{"compound": "Zn2P2S6", "space_group": "C2/m", "system": "(001) surface, against: water", "method": "band alignment (HSE06, as a correction to r²SCAN+rVV10)", "band-edge margin for hydrogen production at pH 7 with the HSE06 hybrid functional [eV]": 0.69, "E(O₂/H₂O) − EV (HSE06, pH 7) [eV]": 1.38, "HSE06 limiting driving force for water splitting at pH 7 on the most stable surface [eV]": 0.69}
{"compound": "tetragonal TlNdTe4(001)", "space_group": "P4/nbm", "system": "against: water", "method": "band alignment (HSE06, as a correction to r²SCAN+rVV10)", "band-edge margin for hydrogen production at pH 7 with the HSE06 hybrid functional [eV]": 0.90, "E(O₂/H₂O) − EV (HSE06, pH 7) [eV]": -1.54, "HSE06 minimum band-edge margin for overall water splitting at neutral pH [eV]": -1.54}